Simulation summary

1. InMgLi (P6<sub>3</sub>/mmc): r²SCAN+rVV10 ρ<sub>calc</sub> 3.78 g/cm^3, decomposition energy ΔE<sub>d</sub> (compound minus competing phases) 67 meV atom⁻¹, cohesion energy 2.22 eV per atom, DOS at the Fermi level 0.28 per eV per atom
2. Ga<sub>2</sub>Au<sub>2</sub>Sr (P4/nmm): DFT-r2SCAN ρ<sub>calc</sub> 9.65 g/cm^3, decomposition energy ΔE<sub>d</sub> (compound minus competing phases) -21 meV atom⁻¹, cohesion energy 3.50 eV per atom, DOS at the Fermi level 0.41 per eV per atom
3. CoMnSi<sub>2</sub> (P2<sub>1</sub>): DFT-r2SCAN ρ<sub>calc</sub> 6.35 g/cm^3, decomposition energy ΔE<sub>d</sub> (compound minus competing phases) 51 meV atom⁻¹, cohesion energy 4.69 eV per atom, DOS at the Fermi level 0.30 per eV per atom
4. In3Se4 (P-3m1): DFT-r2SCAN ρ<sub>calc</sub> 5.34 g/cm^3, decomposition energy ΔE<sub>d</sub> (compound minus competing phases) 10 meV atom⁻¹, cohesion energy 3.15 eV per atom
5. IrAs2 (P-1): r²SCAN+D4 ρ<sub>calc</sub> 10.02 g/cm^3, decomposition energy ΔE<sub>d</sub> (compound minus competing phases) 446 meV atom⁻¹, DOS at the Fermi level 0.19 per eV per atom; vs measured: IrAs2 (arsenopyrite, P21/c): density 10.92 g/cm³ (298 K)
6. Rh3Tl2S2 (R-3m): DFT-r2SCAN ρ<sub>calc</sub> 9.83 g/cm^3, decomposition energy ΔE<sub>d</sub> (compound minus competing phases) -23 meV atom⁻¹, DOS at the Fermi level 0.58 per eV per atom
7. GaCd<sub>2</sub>AgO<sub>4</sub> (I-42m): DFT-r2SCAN ρ<sub>calc</sub> 6.52 g/cm^3, decomposition energy ΔE<sub>d</sub> (compound minus competing phases) 80 meV atom⁻¹, DOS at the Fermi level 0.01 per eV per atom
8. SnHf<sub>3</sub> (P6<sub>3</sub>/mmc): DFT-r2SCAN ρ<sub>calc</sub> 12.69 g/cm^3, decomposition energy ΔE<sub>d</sub> (compound minus competing phases) 37 meV atom⁻¹, cohesion energy 5.88 eV per atom, DOS at the Fermi level 0.68 per eV per atom
9. TiNiLiO<sub>4</sub> (C2/c): r²SCAN+U ρ<sub>calc</sub> 4.19 g/cm^3, decomposition energy ΔE<sub>d</sub> (compound minus competing phases) 44 meV atom⁻¹
10. RbMgCO<sub>3</sub>F (P-62m): DFT-r2SCAN ρ<sub>calc</sub> 3.40 g/cm^3, decomposition energy ΔE<sub>d</sub> (compound minus competing phases) -12 meV atom⁻¹, cohesion energy 5.23 eV per atom
11. ZnCdSeS (R3m): DFT-r2SCAN ρ<sub>calc</sub> 5.00 g/cm^3, decomposition energy ΔE<sub>d</sub> (compound minus competing phases) 86 meV atom⁻¹, cohesion energy 2.79 eV per atom
12. RaAg2GeS4 (I222): r²SCAN+rVV10 ρ<sub>calc</sub> 5.50 g/cm^3, decomposition energy ΔE<sub>d</sub> (compound minus competing phases) -29 meV atom⁻¹, cohesion energy 3.94 eV per atom
13. MoGa<sub>2</sub>O<sub>6</sub> (P4<sub>2</sub>/mnm): r²SCAN+rVV10 ρ<sub>calc</sub> 5.97 g/cm^3, decomposition energy ΔE<sub>d</sub> (compound minus competing phases) 53 meV atom⁻¹, cohesion energy 5.31 eV per atom
14. NbTa<sub>4</sub>Ge<sub>3</sub> (I4/mcm): DFT-r2SCAN ρ<sub>calc</sub> 13.03 g/cm^3, decomposition energy ΔE<sub>d</sub> (compound minus competing phases) 29 meV atom⁻¹, cohesion energy 6.65 eV per atom, DOS at the Fermi level 0.42 per eV per atom
15. CdSbP (C2): r²SCAN+rVV10 ρ<sub>calc</sub> 5.59 g/cm^3, decomposition energy ΔE<sub>d</sub> (compound minus competing phases) 64 meV atom⁻¹, cohesion energy 2.61 eV per atom
16. Co<sub>3</sub>Mn<sub>2</sub>Si (P6<sub>3</sub>/mmc): DFT-r2SCAN ρ<sub>calc</sub> 7.16 g/cm^3, decomposition energy ΔE<sub>d</sub> (compound minus competing phases) 120 meV atom⁻¹, cohesion energy 4.49 eV per atom, DOS at the Fermi level 0.56 per eV per atom
17. Zr3GeO8 (I-42m): r²SCAN+rVV10 ρ<sub>calc</sub> 6.00 g/cm^3, decomposition energy ΔE<sub>d</sub> (compound minus competing phases) 0 meV atom⁻¹, cohesion energy 7.04 eV per atom
18. W<sub>5</sub>Ti (Cmmm): r²SCAN+D4 ρ<sub>calc</sub> 17.01 g/cm^3, decomposition energy ΔE<sub>d</sub> (compound minus competing phases) 34 meV atom⁻¹, DOS at the Fermi level 0.50 per eV per atom
19. K<sub>2</sub>Fe<sub>2</sub>O<sub>7</sub>B<sub>2</sub> (P321): r²SCAN+U ρ<sub>calc</sub> 2.82 g/cm^3, decomposition energy ΔE<sub>d</sub> (compound minus competing phases) 18 meV atom⁻¹
20. BaYCd4 (P6/mmm): DFT-r2SCAN ρ<sub>calc</sub> 6.41 g/cm^3, decomposition energy ΔE<sub>d</sub> (compound minus competing phases) -14 meV atom⁻¹, cohesion energy 2.13 eV per atom, DOS at the Fermi level 0.67 per eV per atom
21. AgCuVO4 (Pnma): DFT-r2SCAN ρ<sub>calc</sub> 5.70 g/cm^3, decomposition energy ΔE<sub>d</sub> (compound minus competing phases) 12 meV atom⁻¹, cohesion energy 4.77 eV per atom
22. rock-salt HfC (Fm-3m): DFT-r2SCAN ρ<sub>calc</sub> 12.66 g/cm^3, decomposition energy ΔE<sub>d</sub> (compound minus competing phases) -80 meV atom⁻¹, cohesion energy 8.12 eV per atom, DOS at the Fermi level 0.11 per eV per atom; vs measured: density 12.7 g/cm³ (ceramic, 298 K), cohesive energy 8.225 eV per atom (NaCl type)
23. Zn<sub>3</sub>CaO<sub>4</sub> (Cm): DFT-r2SCAN ρ<sub>calc</sub> 4.78 g/cm^3, decomposition energy ΔE<sub>d</sub> (compound minus competing phases) 100 meV atom⁻¹, cohesion energy 4.16 eV per atom
24. Bi<sub>3</sub>CuZr<sub>5</sub> (P6<sub>3</sub>/mcm): r²SCAN+rVV10 ρ<sub>calc</sub> 9.75 g/cm^3, decomposition energy ΔE<sub>d</sub> (compound minus competing phases) -70 meV atom⁻¹, cohesion energy 5.12 eV per atom, DOS at the Fermi level 0.49 per eV per atom